Calculated properties

formula & symmetry & case & functional & remark & surface energy [J/m²] \\
\hline
LiYZn$_{2}$S$_{4}$ & P$\bar{3}$m1, no. 164 & (0001) facet & r²SCAN+rVV10 & may be polar & 1.30 \\
alumotantite (AlTaO$_{4}$) & - & (010) facet & r2SCAN meta-GGA & - & 1.40 \\
Hf$_{3}$TaGaSi & C2, no. 5 & (11$\bar{2}$) facet & r2SCAN meta-GGA & - & 2.32 \\
Sc$_{2}$PtAl & P4/mmm, no. 123 & (110) facet & r2SCAN meta-GGA & - & 1.39 \\